{"compound": "LaYb₃H₉", "space_group": "P3m1", "method": "r2SCAN", "calculated energy gap [eV]": 0.00}
{"compound": "CoTe₃", "space_group": "Pnnm", "method": "r²SCAN+rVV10", "V/N [A^3/atom]": 24.1}
{"compound": "KLaCu₂Sb₂S₆", "space_group": "Pmn2₁", "system": "(110) surface plane, slab: large", "method": "the study of adsorption in HSE06+D4 (starting from r²SCAN+rVV10's structures)", "E_ads of CO (HSE06+D4) [eV]": -0.86}
{"compound": "ZnAl₂P₂S", "space_group": "Pmn2₁", "method": "r2SCAN", "calculated density [g cm⁻³]": 2.92, "cohesive energy (E_coh) [eV per atom]": 3.89}
{"compound": "chalcopyrite-type zinc germanium phosphide", "method": "HSE06", "calculated minimum direct band gap [eV]": 2.01, "experiment": "smallest direct gap 2.37 eV (chalcopyrite, 298 K)"}
{"compound": "Cd₂Pa₂O₇", "space_group": "Fd3̄m", "method": "r²SCAN+rVV10", "elastic shear modulus [GPa]": 40, "tensile modulus [GPa]": 108}
{"compound": "Ba24Zr3RuO31S", "space_group": "P4mm", "method": "r2SCAN", "remark": "the magnetic order is undecided", "magnetic moment [μ_B/atom]": 0.03}
{"compound": "Co5Pt4", "space_group": "I4/mmm", "method": "r2SCAN", "largest site-resolved magnetic moment [Bohr magnetons]": 2.20, "magnetisation μ0M [T]": 1.14, "absolute value of the spin polarization at EF [%]": 57, "ferromagnetic stabilization energy relative to the lowest competing magnetic order [meV per magnetic atom]": 22}